Simulation summary

* NaSrP (space group P63/mmc): HSE06 calculated least direct gap 1.92 eV, density 3.11 g/cm³, energy above competing phases 86 meV/atom
* orthorhombic BFMg2O3 (space group #33): r2SCAN+U formation energy -3.14 eV per atom
* orthorhombic ILaS (space group #63): PBE formation energy -1.92 eV per atom
* hexagonal Cr3H2Os (space group #187): PBE shear modulus 146 GPa, Young's modulus 373 GPa